DFT results

PtF6 adsorbed on Si-terminated PtSi(011) (axes b < a < c) precovered with 17.7 Pt per nm², 1.58 nm² cell
functional: rev-vdW-DF2
shortest adsorbate-to-substrate F–Pt bond distance: 2.18 angstrom
length of the longest Pt-F bond within the adsorbed species: 2.03 angstrom

amorphous Si3N4 with 4.3 F and 4.3 NH per nm², etch step (*N)3SiF + HF(g) + NH3(g) → (*N)2SiF2 + *NH + NH3(g) (HF breaking the Si-N back bond, with NH3 as the proton's relay), at the Si that starts bonded to F at 1.58, N at 1.73, N at 1.77 and N at 1.80 Å, whose 1.80 Å bond breaks, 1.16 nm² cell
functional: HSE06-D3(BJ)//r²SCAN+rVV10
remark: r2SCAN+rVV10 missed its lab check on barriers; a barrierless path may exist; a higher saddle may lie on the way; a lower path may exist; its edge-sharing tetrahedra may be unusually reactive; one patch of a glass that a learned potential made; one site of one small amorphous model; the saddle covers only a later part of the step; the surface is metastable, as it has a lower form
activation barrier with respect to the path's initial configuration: 2.79 eV
E$_{TS}$ (relative to separated reactants): 0.94 eV

the reaction SiH3N(CH3)2* → N(CH3)2* + SiH3* on Ni/Si-terminated NiSi(111) precovered with 1.3 iPr-amd per nm², 1.54 nm² cell, iPr-amd: N,N'-diisopropylacetamidinate
functional: harmonic transition-state theory on rev-vdW-DF2
remark: this method missed its lab check on clean surfaces' barriers; only an estimate, as no saddle converged; may be too fast, as any rise to the separated fragments isn't counted
common logarithm of the reaction probability per surface collision from the gas phase at 300 °C, layer blocking not included: -2.5

interstitial O near SiO$_2$ on Si-strained Si$_{0.75}$Ge$_{0.25}$(110), 3.3 Å into the amorphous SiO2 from interface 1, bonded to 2 Si at charge 0, bonded to 2 Si at charge -2
functional: DFT-HSE06
remark: one site in one model; its rebonding leaves an atom further out short of a bond; not converged with the cell's size; this method missed its lab check
effective U for charge state -1: 0.58 eV

a single Cr adatom on bare InP(110)
functional: r²SCAN+rVV10
remark: this method missed its lab check on metal adatoms; the adatom is metastable, as it's lower once it enters or rearranges the surface; it lies within the top layers, so is no ordinary adatom
adatom binding energy relative to the free atom (negative = bound): -2.269 eV

reaction chd* → cyclo[CH2CHCHCHCHCH]* + H* on Rh(111) precovered with 2.5 Me-amd per nm², 1.57 nm² cell, Me-amd: N,N'-dimethylacetamidinate, chd: 1,3-cyclohexadiene
functional: RPBE//rev-vdW-DF2
remark: any barrier to entering the layer is left out
energy of the activated complex relative to the reactant in the gas phase: 1.70 eV

Ge dangling bond (backed by three O) after Br addition, near the GeO$_2$/Ge(001) interface, 3.6 Å into the amorphous GeO2 from interface 2
functional: DFT-HSE06
remark: one site in one model; a nearby site is lower; a lower state of another sort isn't counted; the site was built around H, so may be tight; a lower structure may be missing; not checked against measurements
passivation energy relative to Br$_2$ molecules (negative if exothermic) with the Fermi level at Ge midgap: -1.45 eV
passivation energy with HBr, releasing 1/2 H$_2$ (negative if exothermic, Fermi level at Ge midgap): -0.91 eV

4H-SiC, calcium atom occupying a silicon lattice site, 4H polytype, charge +1, spin 3/2, on the quasi-cubic site of Si, about Cs symmetry, nucleus: C with 4 Si at 1.86 to 1.90 Å, 5.54 Å from the atom with the most spin, mean of 2 alike
functional: DFT-HSE06
remark: a state with opposed spins is lower; the ground state is unsure
¹³C hyperfine tensor eigenvalue with the smallest absolute value: 0.54 MHz
principal ¹³C hyperfine coupling constant of intermediate magnitude: 0.66 MHz
principal ¹³C hyperfine coupling constant of largest magnitude: 7.95 MHz
part of the ¹³C hyperfine constant a$_{iso}$ due to core-electron spin polarization: -2.71 MHz

In-Zn-O in the amorphous phase (In:Zn at. ratio 1:3), O atom (bonded to 3 In and 1 Zn; 3.60 Å from the defect) at an O vacancy holding one H (charge +1; as H on metal; the missing O was bonded to 3 In and 1 Zn; nearest metals In at 2.0 Å, In at 2.3 Å, Zn at 2.6 Å, In at 2.7 Å and In at 3.6 Å)
functional: LAK on r²SCAN geometries
remark: such values missed their lab check; a learned potential made the glass
¹⁷O quadrupolar coupling constant C_Q: -1.77 MHz

MgZn$_3$Se$_4$ (No. 215), nickel atom occupying a magnesium lattice site, an ordered alloy
functional: DFT-HSE06
remark: less sure for a partly filled d or f shell; the host's gap may be too narrow; this method missed its lab check
acceptor ionization energy (0/−): 2.00 eV
(0/−) level's depth below the conduction band minimum: 0.64 eV

h-BN-like ZnS with 33.3% Ca substitution on the cation sublattice, layers constrained to be planar, stress-free, one quasi-random Zn32Ca16S48 cell
functional: DFT (LDA)
remark: not checked against measurements
lattice constant a: 4.162 angstrom
c-axis length: 5.505 angstrom

a-Al$_2$O$_3$-coated a-InGaZnO$_4$, O vacancy with added N (charge +5; 1.8 Å into the amorphous Al2O3 from the interface; nearest its centre are N at 0.0 Å, O at 1.2 Å and O at 1.2 Å) in a stack
functional: PBEsol on HSE06 geometries
remark: atoms' shifts narrowly missed their lab check; one small model of the interface; includes a wider rearrangement of the stack; an unsure alignment; atoms move off their sites
defect-induced initial-state O 1s core-level shift for one atom 3.4 Å from the defect center: -0.11 eV
defect-induced ΔE$_B$(O 1s) (initial state, one atom 3.5 Å from the defect center, lower of 2 distinct values there): 0.51 eV
initial-state ΔBE(O 1s) due to the defect (single atom, higher ΔBE of 2 site types 3.5 Å from defect center): 0.79 eV
defect-induced initial-state O 1s core-level shift for one atom 3.6 Å from the defect center: 1.90 eV

wurtzite AlN (P63mc), C on N's site next to Ti on Al's site, charge +1, spin 1/2, about C3v symmetry, nucleus: Al with 4 N at 1.89 to 1.90 Å, 4.32 Å from the atom with the most spin, mean of 6 alike
functional: DFT-HSE06
remark: the sign means little, as η is near 1
e²qQ/h of ²⁷Al: 1.20 MHz
asymmetry parameter of the electric-field-gradient (EFG) tensor: 1

monoclinic ZrO2 (P21/c), Ga on Zr's site next to Hf on Zr's site, charge 0, spin 1/2, about C1 symmetry, nucleus: Zr with 7 O at 2.05 to 2.29 Å, 2.29 Å from the atom with the most spin
functional: DFT-HSE06
remark: a lower, rearranged state exists; the isotropic part is numerically unsure by about 3 MHz; the isotropic part lacks core polarization
A(⁹¹Zr) principal value (smallest in magnitude): 8.11 MHz
A(⁹¹Zr) principal value (middle in magnitude): 8.73 MHz
⁹¹Zr hyperfine interaction tensor eigenvalue of greatest magnitude: 10.2 MHz

cyclo[CH(SiI$_3$)CHCHCHCH]* → cyclo[CH(SiI$_2$)CHCHCHCH]* + I* on the Si/Ti-terminated C54-TiSi$_2$(131) surface (axes a < b < c)
functional: harmonic transition-state theory on rev-vdW-DF2
remark: this method missed its lab check on barriers; close to its periodic image, so may depend on the cell's size; it probably has a faster way to split
log10 of the forward rate constant in s⁻¹ at 200 °C: 11.3
log10 of the forward rate constant in s⁻¹ at 300 °C: 11.4
log10 of the forward rate constant in s⁻¹ at 400 °C: 11.5
log10 of the reverse rate coefficient in s⁻¹ per surface site at 300 °C, for unit coverages of the reacting species: -7.6
log10 of the probability of reaction per surface impingement from the gas at 300 °C: 0.0

gas-phase reaction TaCl$_5$ + CH$_3$CH$_2$OH → Ta(CH$_3$CH$_2$O)Cl$_4$ + HCl
functional: r²SCAN-D4//ωB97X-D3(BJ)
remark: the same calculation in ωB97M-V missed its lab check on transition metals' reaction enthalpies
ΔH$_{rxn}$ at 298 K: -37.0 kJ mol⁻¹

third transition state in the aqueous cleavage of the Si-O bond of SiF3-OHf(OH)3 (a cluster model of a silicate of Hf) by HF with H3O⁺, 3 further explicit waters, etchant at 1 mol/L, its parts already together, associative path; at this point: Si-O forms
functional: ωB97M-V/SMD//B3LYP-D4
Wiberg index of the scissile Si–O bond to the leaving group: 0.59
IAO partial charge of the central Si: 2.05 e
leaving O atom charge (IAO): -0.83 e
WBI(Si–O, forming): 0.06

TiN (No. 225), vacancy-mediated migration of bismuth, on N's site, paired with a vacancy of N, rich limits set by the pure elements or spontaneous vacancies, ignoring other compounds
functional: PBEsol on r²SCAN geometries
remark: the same calculation in r2SCAN missed its lab check; diffusion in real samples may be far faster
Ti-rich activation energy for diffusion via equilibrium vacancies: 2.69 eV
N-rich activation energy for diffusion via equilibrium vacancies: 5.22 eV

clean GaAs(110), neutral Bi atom on As's site, 1.35 nm² cell
functional: HSE06-D3(BJ)//r²SCAN+rVV10
remark: r2SCAN+rVV10 missed its lab check
segregation energy from the sixth atomic layer to the top atomic layer, negative if favourable: -0.75 eV
subsurface segregation energy from layer 6 to layer 2, negative if favored: -0.10 eV
segregation energy from the sixth atomic layer to the third atomic layer, negative if favourable: -0.11 eV
E$_{seg}$, 6th → 4th layer (negative if favorable): -0.03 eV

layered h-GaN (constrained flat) with 18.8 cat.% Ca and charge-compensating nitrogen vacancies (6.25% of N sites), stress-free, one quasi-random Ga39Ca9N45 cell
functional: DFT-r2SCAN
remark: not checked against measurements
lattice constant a: 3.401 angstrom
c-axis length: 4.795 angstrom

trigonal LiNbO$_3$, rhodium atom occupying a lithium lattice site
functional: r²SCAN with HSE06 band edges
remark: less sure for a partly filled d or f shell; the host's gap is unsure
(4+/3+) level relative to the valence band maximum: 1.34 eV
(4+/3+) level's depth below the conduction band minimum: 3.69 eV
(3+/2+) level relative to the valence band maximum: 1.75 eV
(3+/2+) level's depth below the conduction band minimum: 3.28 eV
(2+/0) level relative to the valence band maximum: 3.77 eV
(2+/0) level's depth below the conduction band minimum: 1.26 eV

gas-phase reaction Ru(cyclo[CHCHCHCHN])(EtCp) + SiH(OSiH3)3 → RuH(cyclo[CHCHCHCHN]) + Si(OSiH3)3(cyclo[C(CH2CH3)CHCHCHCH]), second reactant: a molecular model of a hydride; surface modeled: silica
functional: ωB97X-D3(BJ)
first reactant's reacting Ru–C bond length: 2.16 angstrom
Mayer bond order of the reacting Ru-C bond in the first reactant: 2.51
q$_{Hirshfeld}$(Ru) in the first reactant: 0.31 e
Si–H interatomic distance for the bond undergoing reaction in the second reactant: 1.47 angstrom
Si–H Mayer bond order in the second reactant (reacting bond): 0.97
Hirshfeld charge of the reacting Si atom in the second reactant: 0.56 e

gas-phase ligand exchange between GeH$_3$CH$_3$ and Al(CH$_3$)$_3$ to form GeH$_2$(CH$_3$)$_2$ and AlH(CH$_3$)$_2$
functional: transition-state theory with Eckart tunneling on PW6B95-D3(BJ)//ωB97X-D3(BJ)
remark: not checked against measurements
log10 of the high-pressure-limit rate constant (cm³ molecule⁻¹ s⁻¹) at 100 °C: -28.5
log10 of the high-pressure-limit rate constant (cm³ molecule⁻¹ s⁻¹) at 200 °C: -25.6
log10 of the high-pressure-limit rate constant (cm³ molecule⁻¹ s⁻¹) at 300 °C: -23.6
log10 of the high-pressure-limit rate constant (cm³ molecule⁻¹ s⁻¹) at 400 °C: -22.2

TaB$_2$ (No. 191), F bound to the Ta vacancy, F next to 1 B, host B displaced off the lattice sites, including the vacancy's formation, F taken from F2 gas, removed Ta referred to the pure element
functional: r²SCAN+rVV10 on rescaled r²SCAN geometries
remark: not checked against measurements; the real crystal is probably full of vacancies, unlike this ideal one
solution energy E$_{sol}$ excluding zero-point energy: -0.30 eV
ZPE-corrected solution energy (ZPE from r2SCAN): -0.24 eV

shorted Hf$_{0.5}$Zr$_{0.5}$O$_2$-based FeCAP (Pca21 phase, (111) orientation) with Ir(111) electrodes, 6 cation planes thick, ordered alloy, fcc Ir strained to fit the film, abrupt single-domain model, polarization counted from cubic fluorite, with 1/2 F added for each outermost cation at its top interface, at the bottom electrode
functional: r²SCAN+rVV10
remark: this method missed its lab check; includes any change in the interface's bonding
n-type SBH difference between polarization states (away from minus toward the electrode): -0.12 eV
effective screening length λ: -0.015 angstrom

GeSe$_2$ in the amorphous state, reaction Se-Se + H2S → Se-SH + H-Se of one molecule with one Se-Se bond, at one 2.34 Å bond picked for a low transition state and for a low product, with the attacked Se bonded to 1 Se and 1 Ge, and the leaving Se to 1 Se and 1 Ge at an angle of 101° to the bond
functional: r²SCAN+rVV10
remark: this method missed its lab check on reaction energies; a learned potential made the glass; counted from a lower form of the glass
product-state energy with the free molecule plus empty glass as the zero of energy (negative = more stable): -0.08 eV

VN (No. 187), titanium impurity atoms dissolved, rich limits set by the pure elements or spontaneous vacancies, ignoring other compounds
functional: DFT-r2SCAN
remark: this method missed its lab check
equilibrium E$_a$ for V-vacancy-assisted diffusion from the ground-state site, V-rich: 6.77 eV
equilibrium activation energy for diffusion by the V vacancy mechanism, relative to its most stable site (N-rich limit): 4.06 eV

amorphous In-Zn oxide (In:Zn = 2:1), O atom (bonded to 4 In; 2.62 Å from the defect) at interstitial H (charge -1; as H on metal; nearest metals In at 1.8 Å, In at 1.9 Å, In at 3.0 Å, In at 3.4 Å and Zn at 3.7 Å)
functional: LAK on r²SCAN geometries
remark: such values missed their lab check; a learned potential made the glass; usually not the lowest form at this charge; includes a lasting rearrangement of the glass
¹⁷O quadrupolar coupling constant C_Q: -1.14 MHz

interstitial O near the interface of SiO2 on the polar faces of 4H-SiC, 3.9 Å into the amorphous SiO2 from interface 2, the C face, (000-1), of 4H-SiC against SiO2, bonded to 2 Si at charge 0, bonded to 2 Si at charge -2
functional: DFT-HSE06
remark: one site in one model; its rebonding leaves an atom further out short of a bond; the defect moves or rebonds away from this site; this method missed its lab check
mass-weighted displacement ΔQ between charge states 0 and -1: 1.6 amu^½ Å

bare GaAs(110), C atom (bonded to 3 H and Ga; C-Ga 1.96 Å) of intact adsorbed GaMe3, coverage 0.74 per nm²
functional: r²SCAN ΔSCF on r²SCAN+rVV10 geometries
remark: its lab check passed, but had no case like this; at best metastable, as a reacted form is lower
C 1s binding energy (referenced to the vacuum level of the adsorbate-free surface, calibrated to one measured line): 288.16 eV

orthorhombic Hf0.5Zr0.5O2(100) on amorphous SiO2, O vacancy with 2 Al in place of Hf and Zr beside it (charge 0; 1.1 Å into the orthorhombic Hf0.5Zr0.5O2 from the interface; nearest its centre are O at 1.7 Å, Al at 2.1 Å and O at 2.1 Å) in a stack
functional: PBEsol on HSE06 geometries
remark: atoms' shifts narrowly missed their lab check; one small model of the interface; the alloy is an ordered stand-in
defect-induced initial-state O 1s core-level shift for one atom 1.7 Å from the defect center: -0.20 eV
defect-induced initial-state O 1s core-level shift for one atom 2.1 Å from the defect center: -0.18 eV
defect-induced initial-state O 1s core-level shift for one atom 2.5 Å from the defect center: -0.11 eV
defect-induced initial-state O 1s core-level shift for one atom 2.6 Å from the defect center: -0.30 eV
defect-induced initial-state O 1s core-level shift for one atom 2.7 Å from the defect center: -0.06 eV
defect-induced initial-state O 1s core-level shift for one atom 3.1 Å from the defect center: -0.18 eV

In-Ga-Zn oxide (amorphous, 1:2:1 metal atomic ratio), Ga atom (bonded to 4 O; 3.34 Å from the defect) at interstitial H (charge -1; as H on metal; nearest metals Ga at 1.6 Å, Zn at 2.1 Å, In at 2.8 Å, Zn at 3.0 Å and Zn at 3.2 Å)
functional: DFT-r2SCAN
remark: not checked against measurements; a learned potential made the glass; usually not the lowest form at this charge; without the cell's charged background, about 0.2 eV higher per unit of positive charge; with the core hole its sign may differ
initial-state contribution to the Ga 1s binding energy shift from the average over Ga atoms in the defect-free film: -0.37 eV
initial-state contribution to the Ga 1s binding energy shift, referenced to the same atom with no defect present: -0.05 eV